First-principles data

CrMgRbBr6 [P312] by DFT (PBEsol) => lowest optical phonon at the zone centre (negative if imaginary) 42.03 cm⁻¹